Calculated properties

Ta2VMo (Fm-3m, #225)
functional: HSE06
ΔHf: -0.08 eV/atom

Sc2CrS4 (C2/m, #12)
functional: PBEsol
ΔHf: -1.53 eV/atom

Mg5Ti3 (I4/mmm, #139)
functional: PBEsol
ΔHf: 0.23 eV/atom

KYLuF7 (Amm2, #38)
functional: r²SCAN+D3(BJ)
ΔHf: -4.17 eV/atom

CaFe2O4-type SrY2O4
functional: HSE06
ΔHf: -3.46 eV/atom

TiAg2 (Cmcm, #63)
functional: HSE06
remark: not the ground state; doubtful: it includes the strain energy of another functional's geometry
ΔHf: 0.06 eV/atom

AuGaO2 (R-3m, #166)
functional: r²SCAN+rVV10
ΔHf: -1.38 eV/atom

BaGa2O4 (P2_1, #4)
functional: SevenNet-0+D3(BJ) (machine-learned potential)
ΔHf: -2.32 eV/atom